First-principles data

Compound  Space group  Case  Functional  Cell volume per atom [Å^3/atom]
BrClSr  P4/nmm, tetragonal  1/1 SL  PBEsol  30
L11 AgPd  R-3m, rhombohedral  -  PBEsol  16
intermetallic CoNiCuAl3  Amm2, orthorhombic  -  HSEsol  12
cobalt platinum nickel silicide (CoPt2NiSi2)  R3m, rhombohedral  (0001) plane strained biaxially by -0.75%  r²SCAN  14